First-principles data

At the MACE-MPA-0 (machine-learned potential) level, tetragonal MgPd5As [P4/mmm] shows a formation energy per atom of -0.5 eV atom⁻¹.

At the r2SCAN+SOC level, rhombohedral BAl3AsSb3 [R3m] (remark: doubtful: it includes the strain energy of another functional's geometry) shows a formation energy per atom of -0.1 eV atom⁻¹.

According to vdW-DF3-opt2, Pb4SeS2Te [C2/m] has a formation energy per atom of -0.6 eV atom⁻¹.

At the MACE-MPA-0 (machine-learned potential) level, orthorhombic Sr4BiMoH4 [Cmmm] shows a formation energy per atom of -0.2 eV atom⁻¹.

At the RPA@r2SCAN level, tetragonal W2Ni [I4/mcm] shows a formation energy per atom of 0.1 eV atom⁻¹.

According to r²SCAN, orthorhombic TaNbCN [Pmma] has a formation energy per atom of -1.0 eV atom⁻¹.

At the r2SCAN+D3(BJ)-ATM level, Sc3In3GaN7 [R3m] (remark: doubtful: it includes the strain energy of another functional's geometry) shows a formation energy per atom of -1.0 eV atom⁻¹.

At the PBEsol level, monoclinic ZnInGaSnN4 [Pm] shows a formation energy per atom of -0.1 eV atom⁻¹.